crystal & symmetry & theory & remark & E_mix (ref. SrTaNO2 and BaTaNO2, both P4mm) [meV atom⁻¹] \\
\hline
BaSrTa2N2O4 & I4mm & PBEsol & doubtful: the cell and its end members may not have kept one structure & 4.364 \\